First-principles data

At the HSE06 level, tetragonal CsKNa2Te2 (P4mm) (under biaxial strain of +1.2% in the (110) plane) (remark: without LO-TO splitting) shows a highest zone-center phonon frequency of 175 cm⁻¹.

According to r²SCAN, orthorhombic Sn2V2CGe3 (Pmm2) (using the Sn2Si2CGe3 cell parameters) (remark: doubtful; without LO-TO splitting) has a highest zone-center phonon frequency of 543 cm⁻¹.